Calculated properties

formula, symmetry, system, theory, remark, result
"TiO2(110) (rutile, initially clean) + 1.7 HF(ads) per nm²", -, in-plane supercell area: 1.15 nm2, r²SCAN+rVV10, "a rebuilt layer, which a real surface needn't reach; sensitive to the slab's thickness", number of broken back bonds per cell 2
adsorbed Zn(C2H5)(acac) on the iridium (111) surface, -, acac: acetylacetonate, optB88-vdW//rev-vdW-DF2, the same calculation in rev-vdW-DF2 missed its lab check on binding energies, harmonic Gibbs free energy of adsorption at 10 Pa and 200 °C -0.91 eV; harmonic Gibbs free energy of adsorption at 10 Pa and 300 °C -0.57 eV; harmonic Gibbs free energy of adsorption at 10 Pa and 400 °C -0.23 eV
CH2OH adsorbed on Al/Ni-terminated NiAl(110), -, -, RPBE//rev-vdW-DF2, the same calculation in rev-vdW-DF2 missed its lab check, "ΔE_form with CH4, H2O and H2 gases as the energy reference 2.04 eV"
wurtzite GaN, -, "substitutional Mn impurity at the Ga site (Mn_Ga), μ_tot(q = +1) = 3 μB, μ_tot(q = 0) = 4 μB", DD-r²SCAN, such values missed their lab check, "vertical luminescence energy for conduction-band electron capture, initial defect charge +1 1.95 eV; vertical defect-to-conduction-band transition energy, initial charge 0 3.23 eV; vertical emission energy for radiative hole capture at charge state 0 0.46 eV; vertical photoionisation energy for hole release from charge state +1 1.74 eV"
cyclopentadiene adsorbed on Ru(10-15), -, -, rev-vdW-DF2, this method missed its lab check, "adsorption energy, with more negative values meaning stronger binding -2.83 eV; ΔEf [CH4(g)/H2(g) reference] 3.17 eV"
low-cristobalite SiO2(101) with 4.9 F per nm², -, "ligand transfer F* + SiHCl(CH3)2 → Cl* + SiHF(CH3)2, which hands Cl to a top Si atom (originally bonded to 3 O and 1 F), in-plane supercell area: 1.63 nm2", r²SCAN+rVV10, -, "Cl-Si separation at the saddle point (bond formed in the reaction) 2.34 Å; Si-F separation at the saddle point (bond formed in the reaction) 1.95 Å; silicon-chlorine distance in the transition-state geometry, for the bond that breaks 2.52 Å; fluorine-silicon distance in the transition-state geometry, for the bond that breaks 1.73 Å; minimum possible magnitude of the TS imaginary frequency 165 1/cm"
a-Al2O3 with OH coverage of 7.2 nm⁻², -, "F atom (bonded to Mo; accepting an H bond from O; F-Mo 1.89 Å; one of 4 alike) of intact adsorbed MoF6, adsorbate coverage of 0.90 per nm²", r²SCAN on r²SCAN+rVV10 geometries, "one small patch, and a learned potential made the glass; the surface is metastable, as it has a lower form; includes a rearrangement of the slab; at best metastable, as a reacted form is lower; a bond of the surface opens", "ground-state QTAIM charge of F -0.62 e; F Bader charge (core-hole state, incl. hole charge) 0.02 e; change in adsorbate Bader electron population from the ground state to the core-hole state (overestimates electron transfer) 0.20; peak-to-peak variation of the initial-state fluorine 1s shift among like atoms 0.16 eV"
Si(110) surface with all other surface sites capped by H, -, "reaction SiH2Cl* + H* → SiH2* + HCl(g) (elimination from an adsorbed fragment; the group's Cl leaves with the other site's H, and its Si atom bonds to that site) at two bonded surface atoms (Si-SiH2Cl and Si-H), 1.25 nm² simulation cell", transition-state theory on ωB97M-V//r²SCAN+rVV10 with a CCSD(T) cluster correction, not checked against measurements; a lower path may exist, log10 k (k in s⁻¹) at 400 °C -10.3; log10 k (k in s⁻¹) at 600 °C -4.9; log10 k (k in s⁻¹) at 800 °C -1.5; log10 k (k in s⁻¹) at 1000 °C 0.9
reaction Ru(tmm)* → Ru(CH2C(CH)CH2)* + H* on Al-terminated RuAl(100), -, tmm: trimethylenemethane, harmonic transition-state theory on r²SCAN+rVV10//rev-vdW-DF2, "the same calculation in rev-vdW-DF2 missed its lab check on barriers; the barrier may be too low, as DFT didn't follow the whole path", "log10 k_fwd (s⁻¹) at 200 °C -5.2; log10 k_fwd (s⁻¹) at 300 °C -2.1; log10 k_fwd (s⁻¹) at 400 °C 0.1; log10(k_rev/s⁻¹) at 300 °C, per site at unit coverages 6.9"
monolayer MoS2 with an adsorbed In_3 cluster, -, not reacted with the substrate, r²SCAN+rVV10, "this method missed its lab check; the heaped form may be barely stable, or a saddle", energy of the heaped or upright form less the flat-lying form 0.51 eV
amorphous In-Ga-Zn oxide (In:Ga:Zn = 3:1:1), -, "Zn atom (bonded to 4 O; to 5 O without the defect; 2.27 Å from the defect) at an O vacancy holding two H (charge +2; as one H on metal and a hydroxyl; the missing O was bonded to 1 In and 3 Zn; nearest metals In at 2.0 Å, Zn at 2.1 Å, Zn at 2.3 Å, Zn at 2.8 Å and Zn at 3.1 Å)", HSE06 on r²SCAN geometries, such values missed their lab check; a learned potential made the glass, electric quadrupole interaction constant C_Q(⁶⁷Zn) 28.2 MHz
amorphous HfO2 with 6.7×10¹⁴ OH/cm², -, "reaction [C2H3O2]* + Ru(tmm)(CO)3 → [C2H3O2]Ru(tmm)(CO)2* + CO (Ru(tmm)(CO)3 = tricarbonyl(trimethylenemethane)ruthenium) at a full inhibitor layer of acetic acid (bound by AcOH + OH* → C2H3O2* + H2O; 6.7 per nm²), less one molecule per cell,, 1.19 nm² periodic slab model", ωB97M-V//r²SCAN+rVV10, not checked against measurements; one patch of a glass that a learned potential made, "ΔEr for forming the adsorbed products from the non-interacting reactants 0.30 eV; reaction energy including product desorption, relative to the separated reactants 0.51 eV"
gaseous MoH(BH2O)Cl3, -, -, ωB97M-V//ωB97X-V, -, ground-state spin degeneracy 2S+1 2
NiCl2 surface with (10-14) orientation, -, "top Ni atom (originally bonded to 5 Cl) carrying 1 NH3, in-plane supercell area: 1.44 nm2", r²SCAN+rVV10, -, net Bader charge on the Ni atom 1.14 e; combined Bader charge of the ligands 0.14 e; outward relaxation of the Ni atom 0.23 Å; shortest bond distance from the Ni atom to the surface 2.37 Å; number of surface bonds retained by the Ni atom 5
clean (110) facet of W, -, "reaction [C8H18O3P]H* + HfCp(NMe2)3 → [C8H18O3P]Hf(C5H5)(NMe2)2* + HNMe2 (HfCp(NMe2)3 = (cyclopentadienyl)tris(dimethylamido)hafnium) at a full inhibitor layer of octylphosphonic acid (bound by OctPO3H2 → PC8H18O3* + ½ H2; 5.4 per nm²), 1.48 nm² supercell, gas pressure 10 Pa", transition-state theory on r²SCAN+rVV10, "not checked against measurements; from a constrained structure, not a true saddle; with estimated vibrations", "Arrhenius activation energy of the reaction from the adsorbed state at 250 °C 9.34 eV; log10 of the frequency factor for reaction of the adsorbed molecule in s⁻¹ at 250 °C 8.2; lg(k/s⁻¹) for the reaction starting from the adsorbed state, 250 °C -81.8; log10 of the reaction probability per impingement at T = 250 °C -96.5"
the reaction SiFN(CH3)2* → SiN(CH3)2* + F* on Ni-terminated δ-Ni2Si(100) (axes b < a < c), -, -, harmonic transition-state theory on r²SCAN+rVV10//rev-vdW-DF2, the same calculation in rev-vdW-DF2 missed its lab check on barriers, "log10 k_fwd (s⁻¹) at 200 °C -1.5; log10 k_fwd (s⁻¹) at 300 °C 1.0; log10 k_fwd (s⁻¹) at 400 °C 2.8; log10(k_rev/s⁻¹) at 300 °C, per site at unit coverages 8.2"
F_O defect in amorphous InGaZnO4 with a low mass density of 5.24 g cm⁻³, -, "charge -1, as a fluoride ion, with two electrons trapped near it, with F bonded to Zn at 2.04 Å, In at 2.22 Å, In at 2.25 Å", r2SCAN meta-GGA, "a learned potential made the glass; the ion has left its site, so it's more like an interstitial near a neutral vacancy", highest harmonic LVM wavenumber of the defect in a rigid host 348 1/cm; Bader partial charge on that fluorine -0.79 e
Cu(110) + 2.8 S/nm² (adsorbed on the bare surface), -, "reaction H2S(g) → S(surface) + H2(g), in-plane supercell area: 0.72 nm2", rev-vdW-DF2//r²SCAN+rVV10, r2SCAN+rVV10 missed its lab check, average reaction energy from zero to this coverage -1.69 eV
"antipolar orthorhombic (Pbca) HfO2 with Zr on 50% of the cation sites, with the dopants filling adjacent cation planes in turn, normal to the polar phase's c axis", -, "stress-free, Hf16Zr16O64 cell", DFT-LDA, -, shortest cell edge in the pseudocubic setting 4.967 Å; intermediate pseudocubic lattice parameter 5.016 Å; longest pseudocubic lattice parameter 5.194 Å
"P42/nmc tetragonal ZrO2, Yb on 6.25% of cation sites, compensating O vacancies on 1.56% of O sites", -, "zero external stress, random alloy modelled by one Zr30Yb2O63 SQS", DFT (PBEsol), not checked against measurements, shortest cell edge in the pseudocubic setting 5.080 Å; intermediate pseudocubic lattice parameter 5.085 Å; longest pseudocubic lattice parameter 5.157 Å
tetragonal P42/nmc HfO2 co-doped with Nb on 3.12% of cation sites and N on 1.56% of anion sites, -, "zero external stress, random alloy modelled by one Hf31NbO63N SQS", DFT (PBEsol), the same calculation in r2SCAN+rVV10 missed its lab check; functionals disagree widely, "orientationally averaged static dielectric constant, clamped cell 84.6; smallest principal value of εr^S (static) 18.4; intermediate principal static dielectric constant at constant strain 108.6; ε_max^S (static, largest principal value) 126.9"
reaction Mo((CH3)3CN)2(N(CH3)2)N* → Mo((CH3)3CN)2(N(CH3)2)* + N* on Mo/N-terminated β-Mo2N(001), -, -, rev-vdW-DF2, this method missed its lab check; the program warned about an electronic state, activation barrier relative to the adsorbed reactant 0.97 eV
isolated Ag⁰–Pb⁰ atom pair, -, for the lowest-energy unrestricted determinant found, scalar-relativistic PBE0, unlike r2SCAN's, number of spin-up minus spin-down electrons with the atoms 0.6 Å apart 3
monoclinic HfZrO4, "Pc, no. 7", "substitutional Sr impurity at the Hf site (Sr_Hf), polar orthorhombic phase, Hf and Zr in alternate (001) planes, charge -2, atom: Hf with 7 O at 1.96 to 2.28 Å, 3.8 Å from the defect", PBEsol ΔSCF on r²SCAN geometries, "such values missed their lab check, which had only other elements; the frozen core may make Hf's shifts 10 to 20% too large", Hf 4f binding energy shift with respect to the pristine bulk -0.42 eV